Computed values

Crystal	Symmetry	Case	Theory	Result
SnAlAu4Mg2	R-3m	119Sn Mössbauer spectrum	r2SCAN meta-GGA	chemical isomer shift of tin relative to SnO2 or CaSnO3 2.22 mm/s; Sn quadrupole splitting -0.52 mm/s; EFG V_zz (Sn) 6.24 ×10²¹ V/m²; asymmetry parameter of the electric field gradient at Sn 0.00
AgCuSe	Cm	-	r²SCAN+rVV10	shortest Cu–Se distance 2.29 angstrom; shortest Ag–Se distance 2.63 angstrom; shortest Ag–Cu distance 2.71 angstrom